Calculated properties

compound & symmetry & method & remark & result & expt. \\
\hline
SiC & P-6m2 & PBE & - & volumetric mass density 1.55 g/cm^3; ΔE vs. competing phases 503 meV atom⁻¹; cohesive energy (E_coh) 5.91 eV per atom & SiC (phase not stated): density 3.2 g/cm³ (fiber), cohesive energy 294.9 kcal/mol \\
tetragonal Cs2Ba9Se9 & I4/mmm & r2SCAN & - & volumetric mass density 4.30 g/cm^3; ΔE vs. competing phases 33 meV atom⁻¹; cohesive energy (E_coh) 4.24 eV per atom; Fermi-level density of states 0.26 per eV per atom & - \\
tetragonal NaLu2TaO4F4 & I-4 & HSE06 & - & calculated electronic band gap 7.11 eV & - \\
rhombohedral In2CrAsTe3 & R3m & r2SCAN+rVV10 & the magnetic order is undecided & magnetization M 0.00 μB/atom & - \\
tetragonal NaMn2CuAs2 & I41md & r2SCAN & - & magnetization M 0.00 μB/atom & - \\
hexagonal Be2NbN3 & P6122 & r2SCAN & - & volume 9.6 Å³/atom & - \\
LiHS & Ama2 & an optimally tuned hybrid & - & calculated electronic band gap 6.44 eV & - \\
monoclinic WOsB & C2/m & r2SCAN & - & G-modulus 187.4 GPa; modulus of elasticity 479 GPa & - \\
Li2FeSiO4 & P-42c & r2SCAN+U & - & magnetization M 0.00 μB/atom & - \\
cubic Cs2HgZnF6 & Fm-3m & G0W0@r2SCAN & - & calculated difference between the direct and fundamental G0W0 band gaps without excitonic effects 0.00 eV & - \\
hexagonal MgWN2 & P63/mmc & PBE & - & calculated electronic band gap 0.89 eV & - \\
K2NiH6 & P-3m1 & r2SCAN & - & volume 13.3 Å³/atom & - \\
double perovskite Ba2MnMoO6 & - & r2SCAN+U & - & resultant moment per magnetic site with spin orientations relaxed 0.00 μ_B & - \\
tetragonal CoB2O4 & I-4 & r2SCAN & - & formation enthalpy -2.14 eV per atom & - \\
orthorhombic Cr2O3F & Amm2 & r2SCAN+U+rVV10 & - & volume 9.9 Å³/atom & - \\
Lu3InB & Pm-3m & r2SCAN & - & formation enthalpy -0.41 eV per atom & - \\